A Cl atom (bonded to 3 Rh of the surface) of adsorbed atomic Cl on bare Rh(111) (coverage 1.01 per nm²) was studied in r²SCAN+rVV10, where its distance from Cl to the nearest surface Rh atom equals 2.41 Å, its longest Cl–Rh(surf) bond length equals 2.42 Å and its height relative to the topmost heavy atom of the surface before adsorption equals 1.9 Å.